Calculated properties

| formula | symmetry | case | method | remark | result |
|---|---|---|---|---|---|
| Si(100)-(2×1), with one H on each dimer atom | - | reaction Si-H* + Ge(OEt)4 → Si-Ge(OEt)3* + EtOH (ligand exchange on a hydrogen-ended surface), 1.18 nm² cell | RPBE//r2SCAN+rVV10 | not checked against measurements; crowded by its periodic images | activation barrier (from the adsorbed state) 1.59 eV; transition-state energy (relative to the separated reactants) 2.05 eV; reverse barrier (from the adsorbed products) 1.56 eV; overall barrier (largest rise from any state to a later one, desorption included) 2.05 eV |
| ordered ZnSe0.25S0.75 | P-43m | Ge-on-Se substitution, atomically ordered alloy | HSE06 | - | zero phonon line (hole capture at charge -1) 1.76 eV; relaxation energy (hole capture at charge -1) 0.49 eV; mean phonon energy (hole capture at charge -1) 25 meV; lower bound on the Huang Rhys factor (hole capture at charge -1) 19.6; classical barrier to nonradiative capture (hole capture at charge -1) 0.82 eV; emission peak if radiative (hole capture at charge -1) 1.27 eV |
| wet-chemical oxidation of silicon by an aqueous HCl/H2O2 mixture as modeled at the Si-Si bond of the SiH(SiH3)2-SiH3 cluster | - | concerted oxidation pathway, 3 extra explicit waters, 1 mol L⁻¹ pre-associated etchant | ωB97M-V/C-PCM//B3LYP-D4 | this method missed its lab check | Gibbs energy of the transition state relative to the separated reactants (2 Si-O bonds form, Si-Si breaks, O-O breaks and 2 H transfers, 25 °C) 154.1 kJ/mol |
| α-cristobalite SiO2(101) surface with 4.9 single silanol groups/nm² | - | reaction O-Si(OEt)3* + H2 → O-SiH(OEt)2* + EtOH (co-reactant's ligand exchange; following O-H* + Si(OEt)4 → O-Si(OEt)3* + EtOH; the grafted Si is bonded to one O of the surface), 1.63 nm² supercell | rev-vdW-DF2//r2SCAN+rVV10 | r2SCAN+rVV10 missed its lab check on barriers | activation barrier (from the adsorbed state) 2.00 eV; transition-state energy (relative to the separated reactants) 1.94 eV; reverse barrier (from the adsorbed products) 1.17 eV; overall barrier (largest rise from any state to a later one, desorption included) 2.00 eV |
| breaking of the In-O bond in a cluster model of In2O3, InF2(H2O)-OIn(OH)2(H2O), by HF with H3O⁺ participation in the aqueous phase | - | 3 additional explicit water molecules, 1 M preassociated etchant, incoming ligand binds to the metal first | ωB97M-V/SMD//B3LYP-D4 | this method missed its lab check; the metal has fewer neighbors than in many solids, so may react far more easily than its film; the metal may hold too few waters; ωB97M-V's barriers on metals are below measured ones; forms with a further bridge, which can be much lower, were left out | Gibbs energy barrier at 25 °C (largest rise from the reactants or any minimum reached first) 48.7 kJ/mol; log10 of the Eyring rate per bond in s⁻¹ (25 °C, 1 mol/L of preassociated etchant) 4.3 |
| gas-phase abstraction Ni(dmap)2 + CH3 → Ni(CH3N(CH2)CH2CH(CH3)O)(dmap) + CH4 | - | dmap: 1-dimethylamino-2-propoxide | PBE0-D3(BJ)//ωB97X-D3(BJ) (ωB97X-V for some structures) | the same calculation in ωB97M-V missed its lab check on transition metals' reaction enthalpies; spin-contaminated | reaction enthalpy at 298 K -78.8 kJ/mol |
| bare monoclinic-phase HfO2 (-111) substrate | - | surface O atom (bonded to Hf, and to W of the adsorbate; 1.2 Å above the adsorbate-free surface's top heavy atom) beside reacted WCl6 (split into Cl5W (on Hf and O) and Cl (on Hf)), surface coverage 0.76 nm⁻² | r2SCAN on r2SCAN+rVV10 geometries | other products may be lower | Bader charge of O (ground state) -0.93 e |
| Mo–O bond scission in MoO2(OH)-OMoO2OH, a molecular model of MoO3, via acidic hydrolysis with H3O⁺ in water | - | no additional explicit H2O molecules, 1 mol/L etchant, hydrolytic route | PBE0-D3(BJ)/SMD//B3LYP-D4 | this method missed its lab check; rough, as its top isn't a saddle; the metal has fewer neighbors than in many solids, so may react far more easily than its film; the metal may hold too few waters; with so few waters the barrier may be far off; ωB97M-V's barriers on metals are below measured ones; forms with a further bridge, which can be much lower, were left out | Gibbs energy barrier at 25 °C (largest rise from the reactants or any minimum reached first) 50.1 kJ/mol; log10 of the Eyring rate per bond in s⁻¹ (25 °C, 1 mol/L of etchant) 4.0 |
| gas-phase reaction BH2CH3 + H2 → BH3 + CH4 | - | - | CCSD(T)//ωB97X-D3(BJ) | - | reaction enthalpy at 298 K -4.8 kJ/mol |
| zinc-blende gallium arsenide | F-43m | Sb interstitial, lowest-energy structure on the migration pathway | PBEsol | a rival form or path lies close; the same calculation in r2SCAN missed its lab check | relaxation volume (charge +1, Fermi level at the valence band top) 38.5 Å³; relaxation volume (charge +1, Fermi level at the conduction band bottom) 55.6 Å³ |
| F⁻-induced Si–Si bond scission in the silicon model cluster SiH2F–SiH3 in water | - | 1 M etchant, 3 more waters treated explicitly, associative channel | PBE0-D3(BJ)/SMD//B3LYP-D4 | this method missed its lab check; rough, as its top isn't a saddle | Gibbs energy barrier at 25 °C (largest rise from the reactants or any minimum reached first) 66.9 kJ/mol; log10 of the Eyring rate per bond in s⁻¹ (25 °C, 1 mol/L of etchant) 1.1 |
| thermal ALD of NiAl on Al-terminated NiAl(100) from Ni(iPr-dad)2, then Al(CH3)3, then H2 | - | doses: 10 Pa for 2 s then 100 Pa for 10 s then 100 Pa for 10 s, with 5 s purges, iPr-dad: 1,4-diisopropyl-1,4-diazabutadiene | a mean-field microkinetic model on RPBE//rev-vdW-DF2 (worse than guessing on published processes) | this model missed its lab check; the model has no sink for the precursor's carbon, so any that stays limits growth; the cycles deposit an excess of the co-reactant's metal, with solid C favoured; the co-reactant alone keeps depositing its own metal | net Al growth per cycle (400 °C) 6.5 atoms/nm²; net Ni growth per cycle (400 °C) 0.00 atoms/nm² |
| F_1 on clean MgO(100) | - | - | transition-state theory on HSE06//r2SCAN+rVV10 with r2SCAN+rVV10's prefactor | the same calculation in r2SCAN+rVV10 missed its lab check on barriers; only a scale, as the barrier is under 3 kT | rate per path of hopping in the easiest direction (25 °C) 2.6e+12 s⁻¹; rate per path of hopping in the easiest direction (100 °C) 2.8e+12 s⁻¹; rate per path of hopping in the easiest direction (250 °C) 3e+12 s⁻¹; rate per path of hopping in the easiest direction (400 °C) 3.1e+12 s⁻¹ |
| transition state of the gas-phase ligand exchange Ir(hfac)(CO)2 + Al(CH3)3 → Ir(CH3)(CO)2 + Al(hfac)(CH3)2 | - | singlet path; hfac: hexafluoroacetylacetonate | ωB97X-D3(BJ) | - | Al-O distance (forming bond) 1.98 Å; Al-O Mayer bond order (forming bond) 0.38 |
| single Ni atom adsorbed at the B step edge (triangular microfacet) of Ir(111) | - | - | PBEsol | the same calculation in r2SCAN+rVV10 missed its lab check on metal adatoms | adsorption energy at the step's foot, from the free atom (negative if bound) -5.404 eV |
| a-Ga2O3 | - | O atom (neighbours Ga at 1.82 Å (which has 4 O), Ga at 1.86 Å (4 O), Ga at 1.95 Å (6 O); 3.97 Å from the defect) at interstitial H (charge -1; as H on metal; nearest metals Ga at 1.5 Å, Ga at 2.5 Å, Ga at 2.8 Å, Ga at 3.2 Å and Ga at 3.4 Å) | HSE06 on r2SCAN geometries | such values missed their lab check; a learned potential made the glass; usually not the lowest form at this charge | quadrupole coupling C_Q of ¹⁷O 5.85 MHz; field-gradient asymmetry η 0.40 |
| amorphous GaZnO_x (Ga/Zn = 5/1) | - | Ga atom (bonded to 5 O at 1.84 to 2.06 Å), sample 5, generated by quenching, no defect introduced | LAK on r2SCAN geometries | such values missed their lab check; a learned potential made the glass | quadrupole coupling C_Q of ⁷¹Ga 9.9 MHz |
| Co (cobalt) | P6_3/mmc | under equibiaxial tensile strain in the (10-10) plane, relaxed along the normal | r2SCAN | - | mean in-plane true stress (at 0.8% biaxial strain) 2.33 GPa; mean in-plane true stress (at 1.4% biaxial strain) 4.02 GPa; mean in-plane true stress (at 1.7% biaxial strain) 4.75 GPa; mean in-plane true stress (at 2% biaxial strain) 5.43 GPa; mean in-plane true stress (at 2.2% biaxial strain) 5.68 GPa |
| the reaction Rh(EtCp)(cod)* + O* → Rh(cyclo[CH2CH2CHCHCH2CHCHCH])(EtCp)* + OH* on Rh(100) | - | cod: 1,5-cyclooctadiene | harmonic transition-state theory on optB88-vdW//rev-vdW-DF2 | the same calculation in rev-vdW-DF2 missed its lab check on barriers; a bond is so stretched that an adsorbate may be little more than its pieces; a lower path, on which other bonds change too, may exist | log10 of the backward rate constant in s⁻¹ (300 °C, per site at unit coverages) -14.8 |
| Si2N2O (disilicon dinitride oxide) | Cmc2_1 | Sb-on-Si substitution, spin state with total moment 1 μB for defect charge -2 and 0 μB for defect charge -3, metastable form of the defect at charge -2 | r2SCAN | one charge is never the lowest (negative U); the same atoms are lower as another defect; this method missed its lab check | transition level above valence band (-2/-3) 4.57 eV; transition level below conduction band (-2/-3) 1.05 eV |
| bare (10-10) surface of AlN | - | ordered monolayer of the alcohol C10H5F17O (R-OH → RO* + H*, R = 1H,1H,2H,2H-perfluorodecyl, H* on a surface anion), 3.24 × 10¹⁴ molecules/cm², 1 per cell | rev-vdW-DF2 | this kind of calculation missed its lab check; such changes were mostly too negative | change in work function on coating (the step in the vacuum level, with no band bending) 1.69 eV |
| 4H-silicon carbide | P6_3mc | complex formed by a N-on-C substitution and a S-on-C substitution, global-minimum configuration found for each charge state | DD-r2SCAN | not checked against measurements | lowest principal value of the elastic dipole (positive if it expands the crystal) (charge 0) 9.5 eV; middle principal value of the elastic dipole (positive if it expands the crystal) (charge 0) 12.6 eV; highest principal value of the elastic dipole (positive if it expands the crystal) (charge 0) 20.7 eV |
| solid BiNi(thd)2(hfac)3 | - | molecular crystal, P-1, Z = 2 (primitive cell), ordered model of the disordered structure | rev-vdW-DF2 | - | mean Ni-O bond length 2.016 Å; mean Bi-O bond length 2.437 Å; shortest intermolecular F-H contact 2.36 Å; shortest intermolecular F-C contact 3.03 Å; shortest intermolecular H-H contact 2.24 Å; shortest intermolecular Bi-C contact 4.16 Å |
| gaseous SbO2F | - | name: fluorodioxoantimony | binary-encounter-Bethe (BEB) theory on G0W0 levels//ωB97X-D3(BJ) | not checked against measurements | total electron-impact ionization cross section at 15 eV 0.574 Å²; total electron-impact ionization cross section at 20 eV 2.09 Å²; total electron-impact ionization cross section at 30 eV 4.51 Å²; total electron-impact ionization cross section at 50 eV 6.88 Å²; total electron-impact ionization cross section at 70 eV 7.68 Å²; total electron-impact ionization cross section at 100 eV 7.85 Å² |
| a-In2O3 | - | O atom (bonded to 4 In; 3.26 Å from the defect) at an O vacancy (charge 0; the missing O was bonded to 4 In; nearest metals In at 2.0 Å, In at 2.2 Å, In at 2.5 Å, In at 2.5 Å and In at 3.4 Å) | LAK on r2SCAN geometries | such values missed their lab check; a learned potential made the glass; it may ionize in a larger cell | quadrupole coupling C_Q of ¹⁷O 2.00 MHz |
| hexagonal lanthanum oxide | P-3m1 | Fe-on-La substitution, spin-polarized, total moment 4 μB at charge state -1 and 3 μB at charge state -2 | DD-r2SCAN | it has rearranged away from the named sites; a real capture probably passes through an excited state; one vibration describes it poorly; the host also self-traps holes; from an extrapolated curve; such barriers missed their lab check, and real ones can be far lower | Marcus capture barrier (hole capture at charge -2) 1.72 eV |
| cubic BN (F-43m) with Si at 3.12% of the B positions and a dopant density of 2.7 × 10²¹ /cm³ | - | without spin-orbit coupling, periodic arrangement of neutral dopant atoms, undoped bulk r2SCAN cell dimensions | LAK on r2SCAN geometries | not checked against measurements | shift of the valence band edge on doping (aligned at the host's cores) -0.102 eV; spectral weight kept by the valence band edge 99 %; share of the valence band edge on Si 0.6 %; shift of the conduction band edge on doping (aligned at the host's cores) -0.326 eV; spectral weight kept by the conduction band edge 98 %; share of the conduction band edge on Si 9.4 % |
| β-silicon nitride | - | complex formed by a Hf-on-Si substitution and a Hf-on-Si substitution, charge -1, spin 1/2, about C1 symmetry, nucleus: Si with 4 N at 1.66 to 1.74 Å, 3.06 Å from the atom with the most spin | r2SCAN on HSE06 geometries | the isotropic part lacks core polarization | isotropic ²⁹Si hyperfine coupling a -48.0 MHz; axial ²⁹Si hyperfine coupling b (A∥ = a + 2b) -2.41 MHz |
| 1T-hafnium disulfide | - | vanadium-on-Hf substitution | DD-RSH-CAM | a charge may not be stable; unreliable, as a larger cell changes the relaxation energy greatly; this method missed its lab check on levels | relaxation energy (hole capture at charge -2) 0.48 eV; mean phonon energy (hole capture at charge -2) 32 meV |
| amorphous InZnO_x (In/Zn = 1/2) | - | O atom (bonded to 1 In and 3 Zn at 1.96 to 2.23 Å) (the higher in coupling of 2 such), sample 4, generated by quenching, no defect introduced | r2SCAN with semicore states | such values missed their lab check; a learned potential made the glass | quadrupole coupling C_Q of ¹⁷O 2.72 MHz |
| vacant O site near the boundary between non-crystalline Y2O3 and non-crystalline SiO2 | - | layer: amorphous Y2O3, distance from interface 1: 0.7 Å, bonded atoms: 1 Si + 3 Y | r2SCAN | one site in one model; a nearby site is lower; a lower state of another sort isn't counted; the same calculation in HSE06 missed its lab check | transition level above valence band of amorphous Y2O3 (+1/0) 1.75 eV |
| reaction of the F⁻ anion with SiH2(GeH3)–GeH3 (model compound for SiGe) that cleaves the Si–Ge linkage in water | - | 1 M etchant, 2 more waters treated explicitly, associative channel | r2SCAN-D4/SMD//B3LYP-D4 | this method missed its lab check; no saddle was found, so a constrained structure stands in for it; a structure keeps a stray imaginary mode | Gibbs energy of the third transition state relative to the separated reactants (Si-O forms, 25 °C) 60.3 kJ/mol |